## CdIn₂S₄ (Imma)
HSE06 hybrid DFT results
calculated smallest direct band-gap energy E_g,dir: 1.24 eV
calculated E_gap with SO coupling: 1.22 eV
experiment: CdIn2S4 (Fd-3m): band gap 2.21 eV (300 K, indirect, reflectivity); CdIn2S4 (phase not stated): smallest direct gap 2.65 eV (77 K, photovoltaic effect)

## Ca₄MgSe₅ (I4/m)
r²SCAN+rVV10 results
magnetic moment: 0.00 μ_B/atom